Task: estimate the HSE result for the (101) surface of MgTaN2 (space group I41/amd) (7.7 Å film) (remark: doubtful: it includes the strain energy of another functional's geometry).
Answer: specific surface energy 2.31 J/m2

Q: What does GGA-PBEsol give for the HgZnS2(010) surface (space group Cm) (7.9 Å thick film)?
A: The specific surface energy is 0.34 J/m2.